Simulation summary

At the SOGGA level, tetragonal AlIr2TiY in I-4m2, No. 119 shows a N(E) within ~0.2 eV of EF of 0.738 states/eV per atom.
At the GGA-PBEsol level, vanadium-site Se (Se_V) in monoclinic V2MgO6 in C2/m, No. 12 (1-in-6 replacement) shows a total spin moment ms of the cell of 1 μB and a largest on-site spin moment of 0.113 μB.
According to r²SCAN, a (110)-oriented surface of β-Co2As2O7 (thickness t = 5.0 Å) has an IP of 6.38 eV.
At the r²SCAN level, triclinic SnSi3 in P1, No. 1 shows a formation enthalpy of 0.28 eV atom⁻¹.
According to SevenNet-0 (machine-learned potential), monoclinic Cd3MgNa2Cs2Sb4 in Cm, No. 8 has a V/N of 35.1 Å³ per atom.
At the r2SCAN+rVV10 level, Cr-site Mo (Mo_Cr) in cubic AlRuCrHf in F-43m, No. 216 (1-in-8 replacement) (remark: doubtful: the moment doesn't fit the electron count, so bands are partly filled on this k-mesh) shows a total spin moment ms of the cell of 23.78 μB and a largest on-site spin moment of 3.244 μB.
According to TM, a neutral native Ni interstitial (Ni_i) in rhombohedral ZnNiIrSr in R3m, No. 160 (32-atom host supercell, chemical potentials taken from the elemental phases) (remark: doubtful: it includes the strain energy of another functional's geometry) has an E_f of 1.26 eV.
According to HSE, a (010)-oriented surface of monoclinic Ca5As4P4 in C2/m, No. 12 (thickness t = 18.1 Å) has an IP of 4.04 eV.
According to r2SCAN+rVV10, Ge-site Na (Na_Ge) (6-fold site) in γ-Ge3N4 in Fd-3m, No. 227 (1-in-12 replacement) has a total spin moment ms of the cell of 3 μB and a largest on-site spin moment of 0.404 μB.
According to GGA-PBEsol, a (100)-oriented film of Co2CaSi2 (thickness ≈ 10 Å) has a N(E) within ~0.2 eV of EF of 0.666 states/eV per atom.
At the MACE-MPA-0 (machine-learned potential) level, a neutral Co antisite on the Ga site (Co_Ga) (site 2 of 3) in orthorhombic Ga3CoY4 in Pmm2, No. 25 (32-atom host supercell, chemical potentials taken from the elemental phases) shows an E_f of 1.17 eV.
According to r2SCAN+D3(BJ)-ATM, a neutral Cu vacancy (V_Cu) (site 3 of 3) in monoclinic ZnCu3 in C2/m, No. 12 (simulation box of 32 atoms) has a N(E) within ~0.4 eV of EF of 0.264 states/eV per atom.
At the r²SCAN level, Ir-site Fe (Fe_Ir) (site 1 of 2) in tetragonal NiIr3Sc4 in I4/mmm, No. 139 (1-in-12 replacement) shows an a of 4.477 angstrom, a c lattice constant of 12.97 angstrom, an average distance from the impurity site to the 8 nearest atoms of 2.723 angstrom and a change in cell volume per atom of -0.719 %.
At the HSE level, Ga-site Se (Se_Ga) in hexagonal GaYO3 in P63cm, No. 185 (1-in-6 replacement) (remark: doubtful: differences from other cells or methods may come from unequal k-meshes, smearings or other settings) shows a largest on-site spin moment of 0.235 μB.
At the GGA-PBEsol level, tetragonal Al4Pd3PtSr2 in P-4m2, No. 115 shows a V/N of 19.6 Å³ per atom.
At the r²SCAN level, a (100)-oriented surface of tetragonal InCu2Sc2 in P4/mbm, No. 127 (thickness t = 7.1 Å) (remark: doubtful) shows a N(E) within ~0.2 eV of EF of 0.924 states/eV per atom.
According to PET-OMAD-S (machine-learned potential), a neutral Se vacancy (V_Se) (site 5 of 5) in trigonal Pt2Ta2ZrSe10 in P-3m1, No. 164 (45-atom host supercell, chemical potentials taken from the elemental phases) (remark: doubtful: it includes the strain energy of another functional's geometry) has an E_f of 1.82 eV.
At the r²SCAN level, trigonal NiBa3Sb2O9 in P-3m1, No. 164 shows a largest on-site spin moment of 1.710 μB.
According to MVS, a (11-20)-oriented surface of rhombohedral HfYN2 in R-3m, No. 166 (thickness t = 9.8 Å) has an electron work function of 2.80 eV.
At the GGA-PBEsol level, a (101)-oriented surface of tetragonal Ag4TiSc in P4/mmm, No. 123 (thickness t = 12.8 Å) shows a N(E) within ~0.2 eV of EF of 0.618 states/eV per atom, a spin polarisation near the Fermi level of 26.87 % and a largest on-site spin moment of 0.994 μB.
According to DFT-LDA, WAs2 in C2/m has a N(E) within ~0.4 eV of EF of 0.413 states/eV per atom.
At the r²SCAN level, Yb2OS2 in P21/c shows a shortest interatomic contact of 2.191 angstrom.
According to GGA-PBEsol, monoclinic CoCu4Si2S7 in C2, No. 5 (remark: not the ground state) has a Debye characteristic temperature from elastic data of 396.8 K.
According to TASK, a (111)-oriented film of Nb (approximately 11 Å thick, with W on the outermost Nb sites) has a N(E) within ~0.2 eV of EF of 1.070 states/eV per atom.
According to r2SCAN+D3(BJ)+SOC, a neutral Ga vacancy (V_Ga) in tetragonal AlGa2Hf2 in P4/mbm, No. 127 (40-atom host supercell, chemical potentials taken from the elemental phases) (remark: doubtful: it includes the strain energy of another functional's geometry) has an E_f of 2.32 eV.
At the GGA-PBEsol level, cubic SnAgPd2 in Fm-3m, No. 225 shows a theoretical energy gap of 0.00 eV.
According to HSE, a (110)-oriented surface of tetragonal RuMoHf2 in P4/mmm, No. 123 (thickness t = 11.4 Å) has an electron work function of 4.25 eV.
According to GGA-PBEsol, a (10-10)-oriented surface of rhombohedral Bi2AsTe in R-3m, No. 166 (thickness t = 5.2 Å) has a surface energy γ of 0.32 J/m^2.
At the BEEF-vdW level, Pt-site Ga (Ga_Pt) in CuAu-type PtNi (1-in-16 replacement) shows a N(E) within ~0.4 eV of EF of 1.392 states/eV per atom, a spin polarisation near the Fermi level of -36.33 %, a total spin moment ms of the cell of 14.62 μB and a largest on-site spin moment of 0.670 μB.
At the GGA-PBEsol level, tetragonal Zn4NiCo11C2 in I4mm, No. 107 shows a V/N of 10.4 Å³ per atom.
According to PBE0, triclinic CuCs3F6 in P-1, No. 2 (remark: doubtful) has a theoretical max. energy gap near EF of 4.503 eV.
At the SevenNet-l3i5 (machine-learned potential) level, Na4In4AsP3 in P1 shows a polycrystalline shear wave velocity of 1.758 km s⁻¹ and a Debye characteristic temperature from elastic data of 196.1 K.